First-principles data

According to r2SCAN+rVV10, a shorted capacitor of tetragonal (P4mm) PbTiO3 (001) between SrO-ended SrMoO3(001) electrodes (17 cation planes thick, ending in TiO2, cubic perovskite SrMoO3 strained to fit the film, abrupt single-domain model) (remark: not checked against measurements; sensitive to the k-mesh; carriers spilled into the film in r2SCAN+rVV10, so barriers and fields reflect a pinned band edge, not the interface) has an electric flux density D at mid-thickness of the film of 64.5 μC/cm².

According to r2SCAN+rVV10, a shorted capacitor of tetragonal (P4mm) KNbO3 (001) between Pd(001) electrodes (17 cation planes thick, ending in NbO2, fcc Pd strained to fit the film, abrupt single-domain model) (remark: not checked against measurements; sensitive to the k-mesh; carriers spilled into the film in r2SCAN+rVV10, so barriers and fields reflect a pinned band edge, not the interface) has an electric flux density D at mid-thickness of the film of 30.2 μC/cm².

At the r2SCAN+rVV10 level, a (001)-oriented SrIrO₃/P4mm-KNbO₃/SrIrO₃ heterostructure with SrO-terminated electrodes under short-circuit boundary conditions (17-cation-layer film, NbO₂ termination, SrIrO₃ (cubic perovskite) strained to the film lattice, abrupt monodomain model) (remark: not checked against measurements; sensitive to the k-mesh; carriers spilled into the film in r2SCAN+rVV10, so barriers and fields reflect a pinned band edge, not the interface) shows an electric flux density D at mid-thickness of the film of 26.6 μC/cm².

At the r2SCAN+rVV10 level, the TiN/AlN/TiN stack in short circuit ((0001)-oriented wurtzite film, N-terminated (111) electrodes) (single-domain film of 8 cation layers, sharp interfaces, rocksalt TiN electrodes strained to the film lattice) (remark: not checked against measurements; an electrode reconstructed; sensitive to the k-mesh) shows an electric flux density D at mid-thickness of the film of 137.2 μC/cm².

At the r2SCAN+rVV10 level, a T-phase (P4mm) BaTiO₃ (001) layer between two grounded Al (001) contacts (16 cation planes thick, ending in TiO2 below and BaO above, fcc Al strained to fit the film, abrupt single-domain model, polarized toward the top interface, polarity named as it started) (remark: not checked against measurements; the film lost most of its polarization as it relaxed; an electrode reconstructed; carriers spilled into the film in r2SCAN+rVV10, so barriers and fields reflect a pinned band edge, not the interface; rough, as the potential in the film isn't linear) shows an electric flux density D at mid-thickness of the film of -1.1 μC/cm².

At the r2SCAN+rVV10 level, a shorted TiC/KNbO₃/TiC ferroelectric capacitor (tetragonal P4mm film, all layers (001)-oriented) (17 cation planes thick, ending in NbO2, rock-salt TiC strained to fit the film, abrupt single-domain model) (remark: not checked against measurements; the electrode is strained by up to 8.1%; sensitive to the k-mesh; carriers spilled into the film in r2SCAN+rVV10, so barriers and fields reflect a pinned band edge, not the interface) shows an electric flux density D at mid-thickness of the film of 29.9 μC/cm².

According to r2SCAN+rVV10, a (001)-oriented SrRuO₃/P4mm-PbTiO₃/SrRuO₃ heterostructure with SrO-terminated electrodes under short-circuit boundary conditions (17 cation planes thick, ending in TiO2, cubic perovskite SrRuO3 strained to fit the film, abrupt single-domain model, with Hf in place of all the outermost cations at its top interface, polarized toward the top interface) (remark: not checked against measurements; sensitive to spin; a band edge is near the Fermi level in r2SCAN+rVV10, so carriers may spill into the film) has an electric flux density D at mid-thickness of the film of 56.8 μC/cm².

At the r2SCAN+rVV10 level, a shorted capacitor of tetragonal (P4mm) KNbO3 (001) between Ir-ended IrAl(001) electrodes (17 cation planes thick, ending in KO, CsCl-type IrAl strained to fit the film, abrupt single-domain model) (remark: not checked against measurements; the electrode is strained by up to 6.1%; sensitive to the k-mesh; carriers spilled into the film in r2SCAN+rVV10, so barriers and fields reflect a pinned band edge, not the interface) shows an electric flux density D at mid-thickness of the film of 26.7 μC/cm².

At the r2SCAN+rVV10 level, a T-phase (P4mm) PbTiO₃ (001) layer between two grounded V (001) contacts (TiO₂-terminated film of 17 cation planes, bcc V electrodes coherently strained to the film, sharp interfaces, monodomain) (remark: not checked against measurements; the electrode is strained by up to 7.9%; sensitive to the k-mesh; carriers spilled into the film in r2SCAN+rVV10, so barriers and fields reflect a pinned band edge, not the interface) shows an electric flux density D at mid-thickness of the film of 87.3 μC/cm².

According to r2SCAN+rVV10, a shorted capacitor of wurtzite ZnO (0001) between Al(111) electrodes (8 cation planes thick, fcc Al strained to fit the film, single domain) (remark: not checked against measurements; an electrode reconstructed; an interface reacted; sensitive to the k-mesh; carriers spilled into the film in r2SCAN+rVV10, so barriers and fields reflect a pinned band edge, not the interface) has an electric flux density D at mid-thickness of the film of 85.8 μC/cm².